1. Si impurity at the bcc-W Σ19(116)[1-10] STGB, 0.62 nm² per solute atom: GGA-PBEsol (remark: the same calculation in r2SCAN missed its lab check) min E_seg vs. substitutional solute in bulk W (E_seg < 0: segregation favored) -2.07 eV